When HfTaFe (I4mm, #107) is calculated with r2SCAN meta-GGA, the bulk modulus is 161 GPa.